Computed values

SnSi5Ge5C [Pm] by DFT-PBEsol (remark: doubtful: it includes the strain energy of another functional's geometry) => enthalpy of mixing ΔH_mix from the Pm end members SnSi5Ge6 and SnSi5C6 164.8 meV per atom